Simulation summary

amorphous Ga-Zn mixed oxide with a molar Ga-to-Zn ratio of 1:1, Zn atom (with a share of the trapped electrons; neighbours O at 2.02, 2.06 and 2.09 Å; nearest metal Ga at 2.52 Å; 1.53 Å from the defect) at an O vacancy (charge 0; the missing O was bonded to 2 Ga and 1 Zn; nearest metals Zn at 1.5 Å, Ga at 1.6 Å, Ga at 2.5 Å, Zn at 3.0 Å and Ga at 3.3 Å) by LAK ΔSCF on r2SCAN geometries (remark: not checked against measurements; a learned potential made the glass) -> Zn 2p chemical shift in binding energy, referenced to the average of all Zn sites in the defect-free film 0.26 eV
amorphous In-Zn mixed oxide with a molar In-to-Zn ratio of 2:1, Zn atom (neighbours O at 1.94, 1.94, 1.97 and 1.99 Å; nearest metal Zn at 2.94 Å; 3.94 Å from the defect) at an O vacancy (charge +2; the missing O was bonded to 4 In; nearest metals In at 2.4 Å, In at 2.4 Å, In at 2.7 Å, In at 2.9 Å and Zn at 3.6 Å) by HSE06 ΔSCF on r2SCAN geometries (remark: not checked against measurements; a learned potential made the glass; without the cell's charged background, about 0.2 eV higher per unit of positive charge) -> Zn 2p chemical shift in binding energy, referenced to the average of all Zn sites in the defect-free film 0.11 eV
amorphous indium gallium zinc oxide with an atomic ratio of In:Ga:Zn = 1:3:6, Zn atom (neighbours O at 1.93, 2.11, 2.14 and 2.48 Å; H at 1.64 Å; nearest metal Ga at 2.82 Å; 1.64 Å from the defect) at an O vacancy holding two H (charge 0; as two H on metals; the missing O was bonded to 3 In and 1 Zn; nearest metals Zn at 2.3 Å, In at 2.3 Å, In at 2.4 Å, In at 2.5 Å and In at 3.0 Å) by LAK ΔSCF on r2SCAN geometries (remark: not checked against measurements; a learned potential made the glass) -> Zn 2p chemical shift in binding energy, referenced to the average of all Zn sites in the defect-free film 0.35 eV
amorphous In-Zn mixed oxide with a molar In-to-Zn ratio of 1:1, nearest metal to an H on metal at interstitial H (charge -1) by HSE06 ΔSCF on r2SCAN geometries (remark: not checked against measurements; a learned potential made the glass; without the cell's charged background, about 0.2 eV higher per unit of positive charge; some sites may ionize in a larger cell; some sites include a lasting rearrangement of the glass; most sites probably have a lower form) -> Zn 2p BE shift vs. the defect-free film's Zn mean (average of 18 Zn sites) 0.01 eV, Zn 2p BE shift vs. the defect-free film's Zn mean (lowest of 18 Zn sites) -0.45 eV, highest Zn 2p core-level shift among 18 Zn sites, relative to the mean Zn 2p binding energy of the defect-free film 0.43 eV, average Zn 2p binding energy of the 14 sites bonded to 3 O and 1 H minus the average for Zn in the defect-free film 0.05 eV, average Zn 2p binding energy of the 4 sites bonded to 4 O and 1 H minus the average for Zn in the defect-free film -0.13 eV
amorphous InGaZnO4 of low density (5.24 g/cm³), metal with a share of the trapped electrons at an O vacancy holding one H (charge -1; with two electrons trapped on metals) by LAK ΔSCF on r2SCAN geometries (remark: not checked against measurements; a learned potential made the glass; without the cell's charged background, about 0.2 eV higher per unit of positive charge; some sites may ionize in a larger cell; most sites are probably less stable than at charge +1) -> average Zn 2p binding energy of the 3 sites bonded to 2 O and 1 H minus the average for Zn in the defect-free film 0.36 eV, Zn 2p XPS binding-energy shift from the element's average in the defect-free film (mean over the 7 sites 3-fold coordinated by O) -0.20 eV
amorphous In-Zn oxide (In:Zn = 1:3), nearest metal to an H on metal at interstitial H (charge -1) by LAK ΔSCF on r2SCAN geometries (remark: not checked against measurements; a learned potential made the glass; without the cell's charged background, about 0.2 eV higher per unit of positive charge; some sites may ionize in a larger cell; some sites aren't minima in HSE06; some sites include a lasting rearrangement of the glass; most sites probably have a lower form) -> Zn 2p BE shift vs. the defect-free film's Zn mean (average of 26 Zn sites) 0.05 eV, Zn 2p BE shift vs. the defect-free film's Zn mean (lowest of 26 Zn sites) -0.81 eV, highest Zn 2p core-level shift among 26 Zn sites, relative to the mean Zn 2p binding energy of the defect-free film 0.34 eV, average Zn 2p binding energy of the 20 sites bonded to 3 O and 1 H minus the average for Zn in the defect-free film 0.13 eV, average Zn 2p binding energy of the 5 sites bonded to 4 O and 1 H minus the average for Zn in the defect-free film -0.23 eV
amorphous indium gallium zinc oxide with an atomic ratio of In:Ga:Zn = 1:1:2, Zn atom (neighbours O at 1.92, 2.12 and 2.13 Å; H at 1.72 Å; nearest metal Zn at 2.97 Å; 1.72 Å from the defect) at an O vacancy with one H 4.3 Å away (charge -1; as H on metal; the missing O was bonded to 2 In and 2 Zn; the metals nearest to the vacant site are In at 1.7 Å, Zn at 1.9 Å, Zn at 2.0 Å, Zn at 2.6 Å and Zn at 3.3 Å) by HSE06 ΔSCF on r2SCAN geometries (remark: not checked against measurements; a learned potential made the glass; it may ionize in a larger cell; metals trap two of the electrons, and in HSE06 such forms are almost never as stable as charge +1; includes a lasting rearrangement of the glass; without the cell's charged background, about 0.2 eV higher per unit of positive charge) -> Zn 2p chemical shift in binding energy, referenced to the average of all Zn sites in the defect-free film -0.16 eV
all-amorphous SiO2-on-InGaZnO4 stack, Zn atom (bonded to 4 O at 1.95 to 2.19 Å and 1 Cl at 2.38 Å; bonded to the added Cl; 2.2 Å into the amorphous InGaZnO4 from the interface) at an O vacancy with added Cl (charge +1; 3.3 Å into the amorphous InGaZnO4 from the interface) in a stack by PBEsol ΔSCF on HSE06 geometries (remark: atoms' shifts narrowly missed their lab check; one small model of the interface; includes a wider rearrangement of the stack) -> Zn 2p core-level shift relative to the same atom in the defect-free structure 0.68 eV, initial-state part of the defect-induced Zn 2p BE shift (same atom, with vs. without the defect) 0.69 eV, final-state contribution to the Zn 2p core-level shift relative to the same atom without the defect -0.01 eV